[r²SCAN+rVV10] polar Pca2₁ ZrO2 containing Sr on 3.12% of cation sites together with compensating O-site vacancies on 1.56% of O sites, on a (111) polar-phase template at 0% epitaxial strain, in its own energetically favored orientation, one Zr31SrO63 quasirandom configuration (remark: not checked against measurements): min(apc, bpc, cpc) = 5.066 angstrom, intermediate pseudocubic lattice parameter = 5.105 angstrom, longest cell edge in the pseudocubic setting = 5.281 angstrom
[HSE06] tetragonal (P42/nmc) ZrO2 with Sr on 6.25% of the cation sites and compensating vacancies on 3.12% of the O sites, with the dopants filling adjacent cation planes in turn, normal to the polar phase's b axis, stress-free, Zr30Sr2O62 cell (remark: not checked against measurements): min(apc, bpc, cpc) = 5.125 angstrom, intermediate pseudocubic lattice parameter = 5.134 angstrom, longest cell edge in the pseudocubic setting = 5.147 angstrom
[HSE06] tetragonal P42/nmc phase of HfO2 with Si on 3.12% of the cation sublattice and charge-uncompensated vacancies on 3.12% of the O sublattice, 0 GPa, Hf31SiO62 quasirandom supercell, single configuration (remark: not checked against measurements; the tetragonal cell is distorted, and is tetragonal only on average): min(apc, bpc, cpc) = 5.051 angstrom, intermediate pseudocubic lattice parameter = 5.069 angstrom, longest cell edge in the pseudocubic setting = 5.189 angstrom
[LDA] Si-substituted Pbca HfO2 (antipolar orthorhombic), Si/(all cations) = 6.25%, on a (001) polar-phase template at -3% epitaxial strain, in its own energetically favored orientation, one Hf30Si2O64 quasirandom configuration (remark: not checked against measurements): min(apc, bpc, cpc) = 4.800 angstrom, intermediate pseudocubic lattice parameter = 5.051 angstrom, longest cell edge in the pseudocubic setting = 5.174 angstrom
[HSE06] monoclinic (P21/c) Hf0.5Zr0.5O2 with Co on 6.25% of the cation sites and compensating vacancies on 3.12% of the O sites, stress-free, one quasi-random Hf15Zr15Co2O62 cell (remark: not checked against measurements): min(apc, bpc, cpc) = 5.145 angstrom, intermediate pseudocubic lattice parameter = 5.173 angstrom, longest cell edge in the pseudocubic setting = 5.306 angstrom
[r2SCAN] t-phase HfO2 (space group P42/nmc), epitaxially strained to the (001) plane of the polar phase at 0% biaxial strain, in its own lowest-energy orientation (remark: not checked against measurements): min(apc, bpc, cpc) = 5.030 angstrom, intermediate pseudocubic lattice parameter = 5.060 angstrom, longest cell edge in the pseudocubic setting = 5.247 angstrom
[LDA] tetragonal (P42/nmc) ZrO2 with Y on 12.5% of the cation sites and compensating vacancies on 3.12% of the O sites, with the dopants filling adjacent cation planes in turn, normal to the polar phase's a axis, stress-free, Zr28Y4O62 cell (remark: not checked against measurements): min(apc, bpc, cpc) = 5.076 angstrom, intermediate pseudocubic lattice parameter = 5.078 angstrom, longest cell edge in the pseudocubic setting = 5.088 angstrom
[PBEsol] t-phase Hf0.5Zr0.5O2 (space group P42/nmc), on a (011) polar-phase template at +1% epitaxial strain, in its own energetically favored orientation, one Hf16Zr16O64 quasirandom configuration (remark: not checked against measurements): min(apc, bpc, cpc) = 5.052 angstrom, intermediate pseudocubic lattice parameter = 5.052 angstrom, longest cell edge in the pseudocubic setting = 5.295 angstrom
[PBEsol] yttrium-substituted tetragonal ZrO2 (P42/nmc) with a cation doping level of 6.25%, a compensating vacancy concentration of 1.56% of O sites and sequential dopant filling of adjacent cation layers parallel to (010) of the ferroelectric phase, no external stress, supercell composition Zr30Y2O63: min(apc, bpc, cpc) = 5.087 angstrom, intermediate pseudocubic lattice parameter = 5.089 angstrom, longest cell edge in the pseudocubic setting = 5.163 angstrom
[PBEsol] P21/c monoclinic ZrO2 with 12.5% La and 6.25% Ce cation-site substitution and 3.12% compensating O-site vacancies, 0 GPa, Zr26La4Ce2O62 quasirandom supercell, single configuration (remark: not checked against measurements): min(apc, bpc, cpc) = 5.226 angstrom, intermediate pseudocubic lattice parameter = 5.274 angstrom, longest cell edge in the pseudocubic setting = 5.360 angstrom
[PBEsol] non-polar Pbcn phase of Hf0.5Zr0.5O2 with 12.5% of the cations replaced by In and 12.5% by Ta, 0 GPa, Hf12Zr12In4Ta4O64 quasirandom supercell, single configuration (remark: not checked against measurements): min(apc, bpc, cpc) = 4.914 angstrom, intermediate pseudocubic lattice parameter = 5.202 angstrom, longest cell edge in the pseudocubic setting = 5.722 angstrom
[PBEsol] polar orthorhombic (Pca21) Hf0.5Zr0.5O2 with Al on 6.25% of the cation sites and compensating vacancies on 1.56% of the O sites, clamped to the polar phase's (111) plane at 0% biaxial strain, in its own lowest orientation, one quasi-random Hf15Zr15Al2O63 cell (remark: not checked against measurements): min(apc, bpc, cpc) = 5.017 angstrom, intermediate pseudocubic lattice parameter = 5.036 angstrom, longest cell edge in the pseudocubic setting = 5.233 angstrom
[r2SCAN] P42/nmc-phase HfO2 whose cation sites are 12.5% Gd and whose O sites are 3.12% vacant, the vacancies compensating the dopant, 0 GPa, Hf28Gd4O62 quasirandom supercell, single configuration (remark: not checked against measurements; the tetragonal cell is distorted, and is tetragonal only on average): min(apc, bpc, cpc) = 5.133 angstrom, intermediate pseudocubic lattice parameter = 5.134 angstrom, longest cell edge in the pseudocubic setting = 5.154 angstrom
[r²SCAN+rVV10] Zr:HfO2 (monoclinic P21/c, 50% cation substitution, adjacent cation planes ⊥ polar-phase a axis filled in sequence), no external stress, supercell composition Hf16Zr16O64: min(apc, bpc, cpc) = 5.108 angstrom, intermediate pseudocubic lattice parameter = 5.208 angstrom, longest cell edge in the pseudocubic setting = 5.274 angstrom
[r²SCAN+rVV10] antipolar orthorhombic ZrO2 (Pbca) with 6.25 cat.% La, 6.25 cat.% Ga and charge-compensating oxygen vacancies (3.12% of O sites), 0 GPa, Zr28La2Ga2O62 quasirandom supercell, single configuration (remark: not checked against measurements): min(apc, bpc, cpc) = 5.076 angstrom, intermediate pseudocubic lattice parameter = 5.136 angstrom, longest cell edge in the pseudocubic setting = 5.230 angstrom
[r²SCAN+rVV10] monoclinic HfO2, space group P21/c, doped with gadolinium (12.5% of cation sites) and containing 3.12% compensating oxygen vacancies, on a (001) polar-phase template at +2% epitaxial strain, in its own energetically favored orientation, one Hf28Gd4O62 quasirandom configuration (remark: not checked against measurements): min(apc, bpc, cpc) = 5.157 angstrom, intermediate pseudocubic lattice parameter = 5.166 angstrom, longest cell edge in the pseudocubic setting = 5.361 angstrom
[r2SCAN] antipolar Pbca-ZrO2 with 12.5% of the host cations replaced by lutetium and 12.5% by niobium, 0 GPa, Zr24Lu4Nb4O64 quasirandom supercell, single configuration (remark: not checked against measurements): min(apc, bpc, cpc) = 5.041 angstrom, intermediate pseudocubic lattice parameter = 5.101 angstrom, longest cell edge in the pseudocubic setting = 5.263 angstrom
[PBEsol] non-polar Pbcn phase of HfO2 with 12.5% of the cations replaced by Sc and 12.5% by Ta, 0 GPa, Hf24Sc4Ta4O64 quasirandom supercell, single configuration (remark: not checked against measurements): min(apc, bpc, cpc) = 4.872 angstrom, intermediate pseudocubic lattice parameter = 5.185 angstrom, longest cell edge in the pseudocubic setting = 5.708 angstrom
[HSE06] monoclinic (P21/c) ZrO2 with La on 3.12% of the cation sites, Gd on 3.12% of the cation sites and compensating vacancies on 1.56% of the O sites, stress-free, one quasi-random Zr30LaGdO63 cell (remark: not checked against measurements): min(apc, bpc, cpc) = 5.175 angstrom, intermediate pseudocubic lattice parameter = 5.226 angstrom, longest cell edge in the pseudocubic setting = 5.347 angstrom
[r²SCAN+rVV10] monoclinic Hf0.5Zr0.5O2, space group P21/c, doped with gadolinium (12.5% of cation sites) and containing 3.12% compensating oxygen vacancies, on a (001) polar-phase template at -2% epitaxial strain, in its own energetically favored orientation, one Hf14Zr14Gd4O62 quasirandom configuration (remark: not checked against measurements): min(apc, bpc, cpc) = 4.985 angstrom, intermediate pseudocubic lattice parameter = 5.162 angstrom, longest cell edge in the pseudocubic setting = 5.402 angstrom
[r2SCAN] antipolar orthorhombic (Pbca) Hf0.5Zr0.5O2 with Ce on 6.25% of the cation sites, clamped to the polar phase's (001) plane at 0% biaxial strain, in its own lowest orientation, one quasi-random Hf15Zr15Ce2O64 cell (remark: not checked against measurements): min(apc, bpc, cpc) = 5.058 angstrom, intermediate pseudocubic lattice parameter = 5.078 angstrom, longest cell edge in the pseudocubic setting = 5.286 angstrom
[r²SCAN+rVV10] antipolar Pbca-ZrO2 with 12.5% of the host cations replaced by yttrium and 6.25% by molybdenum, 0 GPa, Zr26Y4Mo2O64 quasirandom supercell, single configuration (remark: not checked against measurements): min(apc, bpc, cpc) = 5.064 angstrom, intermediate pseudocubic lattice parameter = 5.108 angstrom, longest cell edge in the pseudocubic setting = 5.280 angstrom
[r²SCAN+rVV10] P42/nmc-phase HfO2 whose cation sites are 3.12% Ca and whose O sites are 1.56% vacant, the vacancies compensating the dopant, on a (111) polar-phase template at 0% epitaxial strain, in its own energetically favored orientation, one Hf31CaO63 quasirandom configuration (remark: not checked against measurements; the tetragonal cell is distorted, and is tetragonal only on average): min(apc, bpc, cpc) = 5.065 angstrom, intermediate pseudocubic lattice parameter = 5.079 angstrom, longest cell edge in the pseudocubic setting = 5.165 angstrom
[r2SCAN] P42/nmc-phase HfO2 whose cation sites are 6.25% Mg and whose O sites are 3.12% vacant, the vacancies compensating the dopant, on a (111) polar-phase template at 0% epitaxial strain, in its own energetically favored orientation, one Hf30Mg2O62 quasirandom configuration (remark: not checked against measurements; the tetragonal cell is distorted, and is tetragonal only on average): min(apc, bpc, cpc) = 5.058 angstrom, intermediate pseudocubic lattice parameter = 5.083 angstrom, longest cell edge in the pseudocubic setting = 5.141 angstrom